DFT results

amorphous In-Ga mixed oxide with a molar In-to-Ga ratio of 1:1, O atom (bonded to 3 In; 3.82 Å from the defect) at an O vacancy holding one H (charge +1; as H on metal; the missing O was bonded to 1 In and 2 Ga; nearest metals Ga at 1.6 Å, In at 2.1 Å, Ga at 2.1 Å, In at 3.5 Å and Ga at 3.7 Å) by LAK on r2SCAN geometries (remark: such values missed their lab check; a learned potential made the glass) -> ¹⁷O NMR quadrupolar coupling parameter C_Q 4.59 MHz
N-doped monoclinic HfO2 (P21/c) with N on 3.12% of anion sites and charge-compensating vacancies on 1.56% of O sites, pseudomorphic to the polar phase's (001) plane biaxially strained by 0%, adopting its own minimum-energy orientation, Hf32O61N2 cell by HSE06 on r2SCAN+rVV10 geometries (remark: not checked against measurements) -> relative energy with respect to the ferroelectric Pca2_1 film -65.3 meV per formula unit
amorphous In-Ga-Zn-O (In:Ga:Zn = 2:1:2), O atom (bonded to 1 In and 3 Zn; 3.07 Å from the defect) at an O vacancy with one H 3.2 Å away (charge -1; as H on metal; the missing O was bonded to 1 In, 1 Ga and 2 Zn; the metals nearest to the vacant site are Ga at 1.5 Å, In at 1.9 Å, Zn at 2.2 Å, In at 3.0 Å and In at 3.6 Å) by LAK on r2SCAN geometries (remark: such values missed their lab check; a learned potential made the glass; metals trap two of the electrons, and in HSE06 such forms are almost never as stable as charge +1) -> ¹⁷O NMR quadrupolar coupling parameter C_Q -1.41 MHz
amorphous SiO2 with one OH group to six Si (modelled as Si36O75H6), reaction Si-OH + HBr → Si-Br + H2O of one molecule with one Si-OH bond, at one 1.61 Å bond picked as typical, with the attacked Si bonded to 4 O, and the leaving O to 1 H and 1 Si at an angle of 121° to the bond, in the product by r2SCAN+rVV10 (remark: the glass is a bond-switching model) -> internuclear distance r between the attacked silicon and the bromine of the attacking molecule 2.15 Å
the reaction SiH2I2* → SiHI2* + H* on Ru/Si-terminated CsCl-type RuSi(110) precovered with 2.1 tmm per nm², 0.97 nm² cell, tmm: trimethylenemethane by r2SCAN+rVV10//rev-vdW-DF2 (remark: the same calculation in rev-vdW-DF2 missed its lab check on clean surfaces' barriers; the surface itself rearranges; the layer rearranges into a higher form than its reference, and a lower one may exist; it may split as it lands; the barrier may be too low, as DFT didn't follow the whole path) -> energy barrier for the surface reaction from the adsorbed initial state 0.13 eV
gas-phase ion-pair formation e⁻ + YCl2(NMe2) → YCl(NMe2)⁺ + Cl⁻ + e⁻ by B2GP-PLYP-D3(BJ)//ωB97X-D3(BJ) (remark: not checked against measurements) -> 0 K thermochemical threshold energy 7.64 eV
hydroxylated rutile SnO2(110) with 4.7 terminal OH and 4.7 bridging OH per nm², reaction O-InEt2* + H2O → O-InEt(OH)* + C2H6 (co-reactant's ligand exchange; following O-H* + InEt3 → O-InEt2* + C2H6; the grafted In is bonded to one O and one OH of the surface), lateral cell area of 1.29 nm² by transition-state theory on HSE06-D3(BJ)//r2SCAN+rVV10 (remark: r2SCAN+rVV10 missed its lab check on barriers; a higher saddle may lie on the way; sensitive to the slab's thickness) -> log₁₀ of the first-order rate constant for reaction from the adsorbed state, in s⁻¹, at 300 °C 4.8, log₁₀ of the first-order rate constant for reaction from the adsorbed state, in s⁻¹, at 400 °C 6.0
amorphous Ga-Zn mixed oxide with a molar Ga-to-Zn ratio of 2:1, Zn atom (bonded to 4 O; 3.78 Å from the defect) at an O vacancy holding one H (charge +1; as H on metal; the missing O was bonded to 3 Ga; nearest metals Ga at 1.6 Å, Ga at 2.7 Å, Ga at 3.2 Å, Ga at 3.4 Å and Zn at 3.4 Å) by LAK on r2SCAN geometries (remark: such values missed their lab check; a learned potential made the glass) -> ⁶⁷Zn quadrupole coupling constant (C_Q) 24.9 MHz
alpha-Al2O3, carbon–calcium defect pair (CO–CaAl), charge 0, spin 1/2, about C1 symmetry, nucleus: O with 1 C at 1.51 Å and 3 Al at 1.86 to 2.20 Å, 1.51 Å from the atom with the most spin by PBEsol on HSE06 geometries (remark: this charge is never the stable one) -> isotropic part of the ¹⁷O hyperfine tensor -2.43 MHz, electron–nuclear dipolar coupling constant T for ¹⁷O (A∥ = A_iso + 2T) -10.5 MHz, ¹⁷O quadrupolar coupling constant CQ -8.58 MHz, Voronoi spin population of the atom 0.056 electrons
Hf2Si2O5N2 in the amorphous state, reaction Si-N + HBr → Si-Br + H-N of one molecule with one Si-N bond, single site selected for low ETS, d(Si–N) = 1.69 Å, attacked Si bonded to 3 O + 1 N, leaving N to 1 Si + 3 Hf at θ = 95°, 97°, 138° from this bond by r2SCAN+rVV10 (remark: this method missed its lab check on reaction energies; a learned potential made the glass; the search is unsure in glasses with a metal; the molecule splits at another bond first; the attacked bond doesn't fully break) -> ΔG_rxn (25 °C, each gas at 1 bar) 0.63 eV, ΔG_rxn (400 °C, each gas at 1 bar) 1.21 eV, ΔG_rxn (900 °C, each gas at 1 bar) 1.95 eV
amorphous Ga-Zn mixed oxide with a molar Ga-to-Zn ratio of 5:1, O atom (bonded to 3 Ga; 2.69 Å from the defect) at an O vacancy holding one H (charge +1; as H on metal; the missing O was bonded to 2 Ga and 1 Zn; nearest metals Ga at 1.8 Å, Ga at 2.2 Å, Zn at 2.4 Å, Ga at 2.9 Å and Ga at 3.1 Å) by HSE06 on r2SCAN geometries (remark: such values missed their lab check; a learned potential made the glass) -> ¹⁷O NMR quadrupolar coupling parameter C_Q 6.13 MHz
amorphous Ga-Zn mixed oxide with a molar Ga-to-Zn ratio of 1:5, Zn atom (bonded to 5 O at 1.93 to 2.27 Å), pristine, quenched model 6 by HSE06 on r2SCAN geometries (remark: such values missed their lab check; a learned potential made the glass) -> ⁶⁷Zn quadrupole coupling constant (C_Q) -25.8 MHz
reaction Ru(cymene)(chd)* → Ru(cyclo[CH2CHCHCHCHCH])(cymene)* + H* on Ru(10-15) precovered with 11.8 H per nm², 1.69 nm² cell, chd: 1,3-cyclohexadiene, cymene: p-cymene by harmonic transition-state theory on r2SCAN+rVV10//rev-vdW-DF2 (remark: the same calculation in rev-vdW-DF2 missed its lab check on clean surfaces' barriers; an adsorbate's ring lies on the surface, and has nearly left its metal; an adsorbed state may be short-lived; it may split as it lands; no saddle, as the path falls straight to the products; may be too fast, as any rise to the separated fragments isn't counted) -> base-10 logarithm of the forward reaction rate constant in s⁻¹ at 200 °C 12.6, base-10 logarithm of the forward reaction rate constant in s⁻¹ at 300 °C 12.6, base-10 logarithm of the forward reaction rate constant in s⁻¹ at 400 °C 12.6
BN in P63/mmc, layered hexagonal structure, in shear on (0001) along [2-1-10], other stresses relaxed by r2SCAN+rVV10 -> lowest vibrational frequency of a small supercell strained 8.8% in shear (rigid translations removed, imaginary shown as negative) 1.19 THz
alpha-quartz GeO2 in P3121, P on O's site, with chemical potentials relative to the elements of 0 eV for P and 0 eV for O by r2SCAN with HSE06 band edges (remark: not converged with the cell's size; an unsure finite-size correction; not checked against measurements) -> formation energy (charge +7, Fermi level at VBM) -7.85 eV, formation energy (charge +6, Fermi level at VBM) -6.66 eV
the Mo vacancy on Si-terminated C11b MoSi2(112), top atoms shifted to the lowest form found in the cut's own cell by PBEsol (remark: the same calculation in r2SCAN missed its lab check on pure metals' adatoms; its lowest form is Si vacancy plus Mo vacancy plus Si adatom; a lower path may exist; a lower form of the defect may exist; may depend on the cell's size; this form of the face wouldn't be stable in equilibrium) -> migration barrier perpendicular to [11-1] 4.19 eV, ETS − E(unreconstructed defect) for migration across [11-1] 3.83 eV
SiH2Cl2 adsorbed on GaN(0001), with three Cl for every four top Ga atoms, coverage 0.95 per nm², intact by r2SCAN+rVV10 (remark: the slab has an unscreened polarization field) -> shortest nonbonded Si···Cl distance between adsorbate Si and surface Cl 3.58 Å, maximum change in Si–Cl bond length upon adsorption 0.004 Å, maximum change in Si–H bond length upon adsorption -0.001 Å
clean Si(100)-p(2×2) with buckled dimers, O atom (in ClMoO2; bonded to Mo, and to Si of the surface; one of 2 alike) of reacted MoO2Cl2 (split into ClMoO2 (on Si) and Cl (on Si)), θ = 0.85 nm⁻² by HSE06 ΔSCF on r2SCAN+rVV10 geometries (remark: its lab check passed, but had no case like this; other products may be lower) -> O 1s core ionization energy (relative to the vacuum level of the surface with no adsorbate, calibrated using one experimental peak) 535.61 eV
hydroxylated α-cristobalite SiO2(101) (single silanols, 4.9 OH/nm²), band of the twist of CH2 bonded to C and Mo (mixed with the rock of CH3 bonded to C; one mode per cell) at the reacting site after the step O-MoCl4* + AlEt3 → O-MoEtCl3* + AlEt2Cl (earlier: MoCl5 binds at O-H and loses Cl as HCl), A_cell = 1.6 nm² by r2SCAN+rVV10 (remark: the product may have lower forms) -> fraction of the band's vibrational character from the assigned motion 56 %
amorphous In-Ga-Zn-O (In:Ga:Zn = 1:4:1), O atom (bonded to 2 Ga and 1 Zn; 2.90 Å from the defect) at interstitial H (charge +1; as a hydroxyl; nearest metals Zn at 2.4 Å, Ga at 2.5 Å, Ga at 2.5 Å, In at 2.7 Å and In at 2.8 Å) by r2SCAN (remark: such values missed their lab check; a learned potential made the glass) -> ¹⁷O NMR quadrupolar coupling parameter C_Q 5.27 MHz, electric-field-gradient (EFG) asymmetry η 0.30
surface site with coordination number 5 on α-AlF3(01-12), ligand transfer F* + TiCl4 → Cl* + TiFCl3, which hands Cl to a top Al atom (originally bonded to 5 F; already with 2 Cl in place of as many F), A = 1.92 nm² per surface cell by ωB97M-V//r2SCAN+rVV10 (remark: not checked against measurements; other bonds change too; the ligand ends on another atom) -> overall reaction energy, separated reactants to separated products -0.02 eV
orthorhombic Sb2Se3 in Pnma, vanadium on the antimony site, Wyckoff position 4c, coordinated by 5 Se at an average distance of 2.84 Å by r2SCAN+rVV10 with HSE06 band edges (remark: such peaks were too low in GaN; this method missed its lab check on levels) -> vertical emission energy for radiative hole capture by the -1 state 0.63 eV
amorphous Ga-Zn mixed oxide with a molar Ga-to-Zn ratio of 1:1, Zn atom (bonded to 4 O; 3.69 Å from the defect) at interstitial H (charge +1; as a hydroxyl; nearest metals Ga at 2.3 Å, Zn at 2.4 Å, Zn at 2.5 Å, Ga at 2.7 Å and Ga at 2.8 Å) by LAK on r2SCAN geometries (remark: such values missed their lab check; a learned potential made the glass) -> ⁶⁷Zn quadrupole coupling constant (C_Q) 29.7 MHz
β-Si3N4(0001) with 6.0 F and 6.0 NH per nm², reaction Si* + F* + Hdmae(g) → Si(dmae)* + HF(g) (dmae = 2-dimethylaminoethoxide) at a top Si atom (originally bonded to 3 N and 1 F), 1.50 nm² cell by HSE06-D3(BJ)//r2SCAN+rVV10 (remark: not checked against measurements) -> reaction energy of ligand uptake 0.01 eV